Simulation summary

Calculations on diffusion of the B interstitial or interstitialcy along the Σ5 (210)[001] symmetric tilt grain boundary in diamond-cubic Si (charge state 0) with hybrid DFT (HSE06) (remark: not checked against measurements) yield a segregation energy ΔE_seg measured from the same defect in the bulk Si lattice (negative = attractive) of -1.19 eV.